Calculated properties

formula & symmetry & case & functional & non-dissociative H2O adsorption energy with the r2SCAN functional [eV] \\
\hline
ordered CoGa0.5Al0.5(110) surface & P4/mmm & - & r²SCAN & -0.32 \\
Ni4Fe(121) surface & I4/m & - & r²SCAN & -0.54 \\
Pb2FeHf6(0001) surface & P-62m & - & r²SCAN & -1.13 \\
CoPd3 & Pm-3m & (111) surface & r²SCAN & -0.57 \\
Mg6Sn2Ge & P-3m1 & (0001) surface & r²SCAN & -0.81 \\
Pd8Zn2P & C2/m & (20-1) surface & r²SCAN & -0.52 \\
Pt4Ni7(01-3) surface & P-1 & - & r²SCAN & -0.63 \\
ZrHg3 & Pm-3m & (111) surface & r²SCAN & -0.96 \\
BiIn2Se(100) surface & I41/amd & - & r²SCAN & -0.49 \\
Al3Cu2Sr(10-10) surface & P6/mmm & - & r²SCAN & -0.73 \\
Sn3Cd3Sm2(112) surface & Pmmm & - & r²SCAN & -0.85 \\
RhSn & P213 & (100) surface & r²SCAN & -0.33 \\
L12 Pd3Sn & Pm-3m & (111) surface & r²SCAN & -0.30 \\
Cu2BaSb2(116) surface & I4/mmm & - & r²SCAN & -0.74 \\
inverse perovskite InTi3N(100) surface & - & - & r²SCAN & -0.65 \\
In2PdBaSi(112) surface & I4mm & - & r²SCAN & -0.63 \\
RuNbB(201) surface & Pmma & - & r²SCAN & -1.03 \\
MoHf5Si4(121) surface & P4/m & - & r²SCAN & -1.39 \\
ordered Hf0.75Ti0.25C(001) surface & P4/mmm & - & r²SCAN & -0.69 \\
Zn4MgY3(110) surface & P4/mmm & - & r²SCAN & -0.95 \\
CoMnSi2(100) surface & P21 & - & r²SCAN & -0.69 \\
LiIr4Al3 & I4/mmm & (001) surface & r²SCAN & -0.40 \\
Hf2Ta2C3 & C2/m & (31-1) surface & r²SCAN & -0.80 \\
Ni12Fe3Ge(111) surface & Im-3m & - & r²SCAN & -0.52 \\